Computed values

With BEEF-vdW, we obtain for the LaTa<sub>2</sub>Fe<sub>3</sub> (101) surface (#123) (11.6 Å film) (remark: doubtful: it includes the strain energy of another functional's geometry) a surface energy of 2.31 J/m2.
With MACE-MPA-0 (machine-learned potential), we obtain for the Ti<sub>3</sub>CoPd<sub>2</sub> (110) surface (#123) (7.9 Å film) a surface energy of 1.72 J/m2.
Calculations on the Al<sub>2</sub>NP (11-20) surface (#160) (8.7 Å film) with GGA-PBEsol yield a surface energy of 0.53 J/m2.
Calculations on the MgZn<sub>2</sub>S<sub>3</sub> (100) surface (#36) (5.8 Å film) with MACE-MPA-0 (machine-learned potential) yield a surface energy of 0.39 J/m2.
Calculations on the (10-10) surface of Y3ZnGa3Ge2 (P-62m) (18.3 Å film) with DFT-LDA (remark: doubtful: it includes the strain energy of another functional's geometry) yield a surface energy of 1.26 J/m2.
With DFT-LDA, we obtain for the (11-20) surface of InAl3BAs5 (R3m) (5.9 Å film) (remark: doubtful: it includes the strain energy of another functional's geometry) a surface energy of 0.64 J/m2.
Calculations on the (101) surface of Mn2Al (I4/mmm) (10.5 Å film) with rMS-RPBEl (remark: doubtful: it includes the strain energy of another functional's geometry) yield a surface energy of 3.17 J/m2.
With GGA-PBEsol, we obtain for the ordered Cd<sub>0.8</sub>Hg<sub>0.2</sub>S<sub>0.6</sub>Se<sub>0.4</sub> (010) surface (#160) (6.3 Å film) a surface energy of 0.37 J/m2.
With EAM (force field), we obtain for the Cu<sub>11</sub>Al (10-10) surface (#189) (7.6 Å film) a surface energy of 1.46 J/m2.
With HSE06 hybrid DFT, we obtain for the Rh<sub>2</sub>Pt (100) surface (#62) (5.4 Å film) (remark: doubtful: it includes the strain energy of another functional's geometry) a surface energy of 2.57 J/m2.
Calculations on the Y<sub>5</sub>CuGa<sub>4</sub> (101) surface (#123) (10.2 Å film) with HISS (remark: doubtful: it includes the strain energy of another functional's geometry) yield a surface energy of 1.43 J/m2.
Calculations on the (100) surface of K2CdSnS4 (C2) (10.6 Å film) with GGA-PBEsol yield a surface energy of 0.26 J/m2.
With HSE06 hybrid DFT, we obtain for the YCoSi (100) surface (#129) (9.8 Å film) (remark: doubtful: it includes the strain energy of another functional's geometry) a surface energy of 1.78 J/m2.
Calculations on the UCu<sub>2</sub>P<sub>2</sub> (11-20) surface (#164) (5.8 Å film) with DFT-LDA (remark: doubtful: it includes the strain energy of another functional's geometry) yield a surface energy of 1.57 J/m2.
With r2SCAN+rVV10+SOC, we obtain for the SrLa<sub>2</sub>P (11-20) surface (#160) (4.1 Å film) (remark: doubtful: it includes the strain energy of another functional's geometry) a surface energy of 0.83 J/m2.
Calculations on the Ra<sub>2</sub>TlTaO<sub>6</sub> (110) surface (#225) (12.0 Å film) with r2SCAN+D3(BJ) (remark: doubtful: it includes the strain energy of another functional's geometry) yield a surface energy of 1.34 J/m2.
With HSE06 hybrid DFT, we obtain for the Cd<sub>6</sub>S<sub>2</sub>Se<sub>3</sub>Te (10-10) surface (#157) (12.9 Å film) a surface energy of 0.30 J/m2.
With GGA-PBEsol, we obtain for the TaW<sub>2</sub>Mo (110) surface (#225) (4.5 Å film) a surface energy of 3.22 J/m2.
With SOGGA, we obtain for the CaY<sub>4</sub>Pt<sub>5</sub> (101) surface (#123) (13.5 Å film) (remark: doubtful: it includes the strain energy of another functional's geometry) a surface energy of 1.66 J/m2.
Calculations on the TiCo<sub>3</sub> (100) surface (#139) (5.3 Å film) with SevenNet-0 (machine-learned potential) yield a surface energy of 2.17 J/m2.
With vdW-DF-C09, we obtain for the (11-20) surface of CaLa2P (R-3m) (6.0 Å film) (remark: doubtful: it includes the strain energy of another functional's geometry) a surface energy of 1.00 J/m2.
Calculations on the SrMgPdAg (11-20) surface (#160) (9.2 Å film) with SevenNet-l3i5 (machine-learned potential) yield a surface energy of 0.55 J/m2.
With GGA-PBEsol, we obtain for the V<sub>3</sub>Mn (110) surface (#225) (6.1 Å film) a surface energy of 3.11 J/m2.
With HSEsol, we obtain for the Co<sub>2</sub>Pd (10-10) surface (#189) (7.8 Å film) (remark: doubtful: it includes the strain energy of another functional's geometry) a surface energy of 1.67 J/m2.